DFT results

TiBr4* → TiBr3* + Br* on Si-terminated TiSi(210) (b < c < a) / rev-vdW-DF2 / Ti-Br separation at the saddle point for the dissociating bond: 3.24 Å / abs(ν_imag) at the TS, rigid slab: 45 1/cm / net Bader charge of the adsorbate at the transition state: -0.88 e / change in forward activation energy on including zero-point energy: -0.01 eV
TiBr4* + AlI2* ⟶ AlBrI2* + TiBr3* step at the Al-terminated γ-TiAl (110) slab / rev-vdW-DF2 (remark: further bonds break past the saddle) / Ti-Br separation at the saddle point for the dissociating bond: 3.59 Å / Br···Al distance in the TS geometry (bond making): 2.44 Å / abs(ν_imag) at the TS, rigid slab: 11 1/cm / net Bader charge of the adsorbate at the transition state: -2.11 e / change in forward activation energy on including zero-point energy: -0.01 eV
surface reaction TiNBr2_ads → TiNBr_ads + Br_ads on TiN(100), N/Ti termination / rev-vdW-DF2 (remark: the saddle has no imaginary mode on a rigid slab) / Ti-Br separation at the saddle point for the dissociating bond: 4.27 Å / net Bader charge of the adsorbate at the transition state: -0.92 e / change in forward activation energy on including zero-point energy: -0.02 eV